Simulation summary

We ran AM05 on the Zr(V) defect in trigonal vanadium disilicide (VSi2) in #153 (site fraction 1/9) and found that its average DOS within approximately ±0.4 eV of the Fermi level is 0.434 states/eV per atom.

When the In(Au) defect in tetragonal BaMg2AuSi in #107 (site fraction 1/5) is calculated with r2SCAN+SOC, the average DOS within approximately ±0.4 eV of the Fermi level is 0.374 states/eV per atom.

We ran HISS on trigonal TiTa5Al2C4 in #156 and found that its average DOS within approximately ±0.4 eV of the Fermi level is 0.201 states/eV per atom.

When the V(Sr)^{×} defect (next to 6 Te) in cubic Sr4SbTe3 in #221 (32 atoms/cell) is calculated with DFT-HSE06, the average DOS within approximately ±0.4 eV of the Fermi level is 0.743 states/eV per atom.

We ran DFT-HSE06 on the Ga(Fe)^{×} defect (site 2 of 2) in hexagonal MnFe6Ga in #187 (24 atoms/cell) and found that its average DOS within approximately ±0.4 eV of the Fermi level is 0.361 states/eV per atom, its spin polarisation of the electronic states near the Fermi level is -44.54 %, its M_tot per cell is 61.25 Bohr magnetons and its maximum site-projected spin moment is 4.011 Bohr magnetons.

When the Fe(Cu) defect (site 2 of 3) in orthorhombic Ca2Cu4AlGe3 in #21 (site fraction 1/12) is calculated with DFT-HSE06, the average DOS within approximately ±0.4 eV of the Fermi level is 0.324 states/eV per atom, the spin polarisation of the electronic states near the Fermi level is -0.72 % and the maximum site-projected spin moment is 3.246 Bohr magnetons.

We ran SCAN on F substituting for O (next to 3 Ir) in MoIr3O8 in R-3 (1 in 16) and found that its average DOS within approximately ±0.4 eV of the Fermi level is 0.362 states/eV per atom.

We ran DFT-PBEsol on the Ge(Ga) defect in trigonal Mn2Co3Ga in #164 (site fraction 1/6) and found that its average DOS within approximately ±0.4 eV of the Fermi level is 0.668 states/eV per atom, its spin polarisation of the electronic states near the Fermi level is 73.29 %, its M_tot per cell is 49.01 Bohr magnetons and its maximum site-projected spin moment is 2.681 Bohr magnetons.